Q: What does BLYP give for PdPtF8 [Imm2]?
A: The highest zone-center phonon frequency of the computed cell is 624.8 cm⁻¹.

Task: estimate the r²SCAN+D3(BJ) result for a 2D form of Mo4TaSe10 [P1, triclinic] (1 layer).
Answer: cleaving energy 0.5 J/m2

Task: estimate the SG4 result for the (101) surface plane of W5Ta4Ti [P4/mmm, tetragonal] (9.4 Å film).
Answer: electron work function 3.9 eV

Task: estimate the r²SCAN result for a Ge-on-Re substitution in ReSTe [F-43m, cubic] (1 in 16) (remark: doubtful).
Answer: ΔE_sub 1.6 eV

Q: What does v2-sregTM give for Hf4C3O [Cmmm, orthorhombic]?
A: The DOS within ~0.4 eV of E_F is 0.225 states/eV per atom.

Task: estimate the PBEsol result for Ga2Al3InPAs5 [Cm, monoclinic].
Answer: E_form -0.4 eV per atom

Task: estimate the PET-OMat-S (machine-learned potential) result for a neutral As-on-S antisite in USAs [P4/nmm, tetragonal] (24-atom cell, from the pure elements).
Answer: ΔE_f 1.3 eV

Task: estimate the r²SCAN result for MnRbFrF6 [F-43m, cubic].
Answer: net spin moment 0.3 μB/atom

Task: estimate the r²SCAN result for a P-on-O substitution (3-fold site) in SnMn2ZnO6 [R3, rhombohedral] (1 in 24).
Answer: total spin moment per cell 31 μB and largest local magnetic moment (spin contribution) 4.105 μB

Task: estimate the AM05 result for a neutral Si vacancy (site 3 of 3) in Ge2Si3 [I-4m2] (30-atom cell, Ge-rich) (remark: doubtful: it includes the strain energy of another functional's geometry).
Answer: ΔE_f 3.0 eV

Task: estimate the r²SCAN result for the (010) surface plane of LaAcS4 [Cm, monoclinic] (7.7 Å film).
Answer: electron affinity 2.8 eV

Q: What does PET-MAD-S 1.6 (machine-learned potential) give for Ga2Pd2ScLa [P-3m1, trigonal]?
A: The B_0 is 82 GPa.

Task: estimate the r²SCAN result for a C-on-N substitution (site 8 of 8) in ordered Sc0.125In0.375Ga0.5N [Pm, monoclinic] (1 in 16).
Answer: lattice parameter a 5.853 Å, lattice constant b 3.359 Å, unit cell dimension c 10.85 Å, avg. dopant–NN distance (4 neighbors) 2.051 Å and relative change in mean atomic volume 0.515 %

Task: estimate the r²SCAN+D3(BJ) result for the neutral H interstitial in Ti2TaHfSe8 [Cm, monoclinic] (36-atom cell).
Answer: DOS within ~0.4 eV of E_F 0.395 states/eV per atom

Task: estimate the r²SCAN result for a neutral Co-on-Sb antisite in CoSb2O6 [P-31m, trigonal] (27-atom cell) (remark: not the ground state).
Answer: total spin moment per cell 11 μB and largest local magnetic moment (spin contribution) 2.856 μB

Task: estimate the r²SCAN result for IrBa [P6_3/mmc, hexagonal].
Answer: lattice parameter a 5.370 Å, unit cell dimension c 4.844 Å, crystallographic density D_x 9.047 g/cm³, average nearest-neighbor distance ⟨d_NN⟩ 2.875 Å and minimum atomic pair distance r_min 2.422 Å